Within r2SCAN+SOC, Sr₃SnTe₄ (space group #123) (remark: The undoped crystal's own electrons and holes change the coefficient by 10 μV/K or more up to 10¹⁸ per cm³ at 900 K, and the second set's often at heavier doping and lower temperature too. Those values hang on the gap, and on giving electrons and holes the same relaxation time. r2SCAN usually makes a gap too narrow. HSE06 gives these bands a gap of 1.06 eV) is found to have an undoped electrical conductivity over relaxation time at 600 K of 0.0024 ×10¹⁸ per Ω m s and an undoped electrical conductivity over relaxation time at 900 K of 0.065 ×10¹⁸ per Ω m s.

AuScS₂ (space group #160) was studied in HSE06, where its ε_∞ equals 8.32, its refractive index equals 2.89, its birefringence δ equals 0.277, its sub-bandgap reflectance equals 0.235 and its α_e equals 13.9 Å³ per formula unit.

Within r²SCAN, SrBe(OH)₄ (space group #142) (remark: has imaginary modes) is found to have a frequency of the highest phonon mode of 3838 cm⁻¹.

Within r2SCAN and PBEsol+U, Cr4SiSe8 (space group F-43m) (remark: signs depend on the cell's orientation) is found to have a piezoelectric coefficient d14 of -3.8 pC/N.

LuY₇O₁₂ (space group #24) was studied in r²SCAN, where its root mean square displacement (RMSD) of O along the crystallographic a axis at 298 K equals 0.074 Å, its √⟨u_b²⟩ of O at 298 K equals 0.074 Å and its rms displacement of O along c at 298 K equals 0.074 Å.

Within r2SCAN+rVV10, VWSe₂S₂ (space group #187) (at 600 K) is found to have a median speed of heat-carrying phonons along the highest-κ direction of 2.4 km/s and a median τ of heat-carrying phonons along the κ_max direction of 23 ps.

ZrGeTe3Se (space group Cmc21) was studied in r2SCAN and r2SCAN+rVV10, where its ε_∞ equals 11.3, its phonon contribution to the static permittivity equals 2.92, its refractive index equals 3.37, its birefringence δ equals 0.486, its sub-bandgap reflectance equals 0.294 and its α_e equals 32.4 Å³ per formula unit.

Within r2SCAN+rVV10, Ba₃TlBr (space group #11) is found to have a vibrational Helmholtz energy A_vib at 50 K of 9 meV/atom, a vibrational Helmholtz energy A_vib at 100 K of -3 meV/atom, a vibrational Helmholtz energy A_vib at 200 K of -43 meV/atom, a vibrational Helmholtz energy A_vib at 298 K of -95 meV/atom, a vibrational Helmholtz energy A_vib at 600 K of -300 meV/atom and a vibrational Helmholtz energy A_vib at 1000 K of -632 meV/atom.